DFT results

MoPt2-type VPt2 (No. 71), -1.5% (010) biaxial strain
functional: MEAM (force field)
remark: without LO-TO splitting
highest zone-center phonon frequency: 268 cm⁻¹

Cs1 F6 Hg1 Li1 (No. 156)
functional: hybrid DFT (HSE06)
remark: without LO-TO splitting
highest zone-center phonon frequency: 494 cm⁻¹

Co2 Fe1 Ga1 (No. 225), +1.5% strain applied along the [111] axis
functional: CHGNet 0.3.0 (machine-learned potential)
remark: without LO-TO splitting
highest zone-center phonon frequency: 154 cm⁻¹

Li2TiN2 (P-3m1)
functional: DFT (PBEsol)
remark: without LO-TO splitting
highest zone-center phonon frequency: 688 cm⁻¹

Ge2 S1 Se3 Sn2 (No. 160), uniaxial strain ∥ [11-20]: +1.5%, transverse dimensions constant
functional: DFT (r2SCAN)
remark: without LO-TO splitting
highest zone-center phonon frequency: 238 cm⁻¹

MoIr7 (Fm-3m)
functional: SevenNet-0 (machine-learned potential)
remark: without LO-TO splitting
highest zone-center phonon frequency: 115 cm⁻¹

Cd1 K1 P1 (No. 194)
functional: DFT (PBEsol)
remark: without LO-TO splitting
highest zone-center phonon frequency: 280 cm⁻¹

Pt3Pd2 (P-3m1)
functional: DFT (r2SCAN)
remark: without LO-TO splitting
highest zone-center phonon frequency: 203 cm⁻¹

Co5 Pd1 (No. 164), at 15 GPa
functional: CHGNet 0.3.0 (machine-learned potential)
remark: without LO-TO splitting
highest zone-center phonon frequency: 275 cm⁻¹

S1 Sb4 Se4 Te1 (No. 10), -1.5% equibiaxial strain in (001), other strain components zero
functional: rVV10
remark: doubtful: differences from other cells or methods may come from unequal k-meshes, smearings or other settings; without LO-TO splitting
highest zone-center phonon frequency: 197 cm⁻¹

Ag2 Ba2 S2 Se1 (No. 12), +3% (001) biaxial strain
functional: DFT (r2SCAN)
remark: without LO-TO splitting
highest zone-center phonon frequency: 214 cm⁻¹

Au1 Mo1 Ti2 (No. 123)
functional: HSEsol
remark: without LO-TO splitting
highest zone-center phonon frequency: 332 cm⁻¹

Sc3CoAu2 (P4/mmm), on the lattice of Sc3CoPd2
functional: SevenNet-0 (machine-learned potential)
remark: without LO-TO splitting
highest zone-center phonon frequency: 227 cm⁻¹

Ga4 In1 Mg1 Se8 (No. 216)
functional: hybrid DFT (HSE06)
remark: without LO-TO splitting
highest zone-center phonon frequency: 275 cm⁻¹

Hg3 Mg1 S1 Se2 Te1 (No. 8), -2.4% (100) biaxial strain
functional: DFT (r2SCAN)
remark: without LO-TO splitting
highest zone-center phonon frequency: 351 cm⁻¹

As1 Cu1 Ga2 Te2 (No. 119)
functional: DFT (PBEsol)
remark: without LO-TO splitting
highest zone-center phonon frequency: 245 cm⁻¹

Ag2 Al2 La1 (No. 139), +1.5% equibiaxial strain in (110), other strain components zero
functional: DFT (PBEsol)
remark: without LO-TO splitting
highest zone-center phonon frequency: 320 cm⁻¹

B1 C1 Cs1 (No. 187)
functional: DFT (PBEsol)
remark: without LO-TO splitting
highest zone-center phonon frequency: 747 cm⁻¹

As1 Ga5 Sb4 (No. 8)
functional: DFT (PBEsol)
remark: without LO-TO splitting
highest zone-center phonon frequency: 244 cm⁻¹

K1 O2 Rb5 Te1 (No. 123)
functional: SevenNet-l3i5 (machine-learned potential)
remark: without LO-TO splitting
highest zone-center phonon frequency: 240 cm⁻¹

HfTe (I41md)
functional: DFT (LDA)
remark: without LO-TO splitting
highest zone-center phonon frequency: 189 cm⁻¹

Tl2Se5 (I4/m)
functional: DFT (PBEsol)
remark: without LO-TO splitting
highest zone-center phonon frequency: 202 cm⁻¹

B1 In1 N1 P1 (No. 160), at 10 GPa
functional: DFT (r2SCAN)
remark: without LO-TO splitting
highest zone-center phonon frequency: 997 cm⁻¹

double perovskite strontium aluminum niobate, +1% (111) biaxial strain
functional: DFT (PBEsol)
remark: without LO-TO splitting
highest zone-center phonon frequency: 821 cm⁻¹

Cu2 Ti3 (No. 139)
functional: DFT (PBEsol)
remark: without LO-TO splitting
highest zone-center phonon frequency: 298 cm⁻¹

B4 V3 (No. 71), uniaxial strain ∥ [100]: +2%, transverse dimensions constant
functional: DFT (PBEsol)
remark: without LO-TO splitting
highest zone-center phonon frequency: 905 cm⁻¹

InBN2 (P-4m2), -0.75% biaxial strain in the (110) plane
functional: DFT (PBEsol)
remark: without LO-TO splitting
highest zone-center phonon frequency: 886 cm⁻¹

Ag2 Pt1 Zn3 (No. 123)
functional: PET-MAD-S 1.6 (machine-learned potential)
remark: without LO-TO splitting
highest zone-center phonon frequency: 192 cm⁻¹

Pb5 Se3 Te2 (No. 71), at 4 GPa
functional: MACE-MPA-0 (machine-learned potential)
remark: without LO-TO splitting
highest zone-center phonon frequency: 171 cm⁻¹

NbPt (Pmma), +1.8% shear strain between [010] and [001]
functional: DFT (r2SCAN)
remark: without LO-TO splitting
highest zone-center phonon frequency: 208 cm⁻¹

Cd5SeTe4 (R3m)
functional: DFT (PBEsol)
remark: without LO-TO splitting
highest zone-center phonon frequency: 182 cm⁻¹

Co1 Nb3 (No. 225)
functional: optB88-vdW
remark: without LO-TO splitting
highest zone-center phonon frequency: 232 cm⁻¹